First-principles data

Within r2SCAN, against HSE06's band edges, a selenium vacancy in monoclinic AgMgGaSe3 (Cm) is found to have a defect's donor level, below the conduction-band bottom of 1.19 eV and a defect's deepest level, from the nearer band edge of 0.08 eV.